According to rev-vdW-DF2, the MoCl3/Mo(111) adsorption system (remark: some starts fell apart, so it may be short-lived) has a vibrational zero-point energy change accompanying adsorption of 0.03 eV, a sum of net atomic Bader charges over the adsorbate of -1.12 e, an adsorbate-induced work function change, one adsorbate per 1.2 nm² of 0.62 eV and an upper end of the adsorbate's harmonic vibrational spectrum of 293 cm^-1.